Calculated properties

We ran DFT-r2SCAN on ordered HgPbTe1.5Se0.5 (Fmm2, no. 42) (remark: doubtful: the cell and its end members may not have kept one structure) and found that its E_mix (ref. HgPbSe2 and HgPbTe2, both P-4m2) is 0.152 meV/atom.